Simulation summary

bilayer of α-In2Se3-type Ga2Te3 (fourfold side down) in AbBcA AcCbA stacking, site letters run upward through the stack, cations lowercase and anions uppercase
functional: rev-vdW-DF2
remark: not checked against measurements; rough, as the gap is nearly or fully closed; a layer's own planes slip at some shifts, so it may keep its form only by symmetry; sensitive to the choice of valence shells
E_rel (reference: AbBcA BaAcB stacking): 107.73 meV per unit cell
interlayer separation measured between the facing planes of atoms: 4.121 Å